surface reaction CH3OH* + Cl* ⟶ CH3O* + HCl* on the Mo(111) slab | harmonic transition-state theory on r²SCAN+rVV10//rev-vdW-DF2 (remark: the same calculation in rev-vdW-DF2 missed its lab check on barriers; freeing the products takes more than this barrier; a lower minimum lies just before the saddle; no saddle was found on the path; a reactant or product has no intact minimum) | common logarithm of the rate constant of the forward reaction in s⁻¹ per site, at 200 °C and unit coverages: -1.1 | common logarithm of the rate constant of the forward reaction in s⁻¹ per site, at 300 °C and unit coverages: 1.7 | common logarithm of the rate constant of the forward reaction in s⁻¹ per site, at 400 °C and unit coverages: 3.6
elementary step SiH2OH* + * → SiH2* + OH* on Ru(0001) | harmonic transition-state theory on optB88-vdW//rev-vdW-DF2 (remark: the same calculation in rev-vdW-DF2 missed its lab check on barriers; a bond is so stretched that an adsorbate may be little more than its pieces; the barrier may be far too high, as the path may not begin at the reactant's lowest pose) | log10 k_fwd (s⁻¹) at 200 °C: 0.5 | log10 k_fwd (s⁻¹) at 300 °C: 2.5 | log10 k_fwd (s⁻¹) at 400 °C: 3.9
formation of Al(N(CH3)2)* and Cl* from Al(N(CH3)2)Cl* on the RhAl(110) surface terminated by aluminum and rhodium | harmonic transition-state theory on rev-vdW-DF2 (remark: this method missed its lab check on barriers) | log10 k_fwd (s⁻¹) at 200 °C: 6.9 | log10 k_fwd (s⁻¹) at 300 °C: 8.1 | log10 k_fwd (s⁻¹) at 400 °C: 9.0 | log10(k_rev/s⁻¹) at 300 °C, per site at unit coverages: 11.0
conversion of the ring species cyclo[CH2CH2CHCHCH2CHCHCH]* to cyclo[CH2CHCHCHCH2CHCHCH]* with release of H* onto Rh(111) | harmonic transition-state theory on r²SCAN+rVV10//rev-vdW-DF2 (remark: the same calculation in rev-vdW-DF2 missed its lab check on barriers; the slab's lower magnetic state isn't used) | log10 k_fwd (s⁻¹) at 200 °C: 10.1 | log10 k_fwd (s⁻¹) at 300 °C: 10.6 | log10 k_fwd (s⁻¹) at 400 °C: 11.0 | log10(k_rev/s⁻¹) at 300 °C, per site at unit coverages: 5.4
elementary step Si(CH3)2* + * → SiCH3* + CH3* on Ir(111) | harmonic transition-state theory on rev-vdW-DF2 (remark: this method missed its lab check on barriers) | log10 k_fwd (s⁻¹) at 200 °C: 9.6 | log10 k_fwd (s⁻¹) at 300 °C: 10.0 | log10 k_fwd (s⁻¹) at 400 °C: 10.3 | log10(k_rev/s⁻¹) at 300 °C, per site at unit coverages: 6.1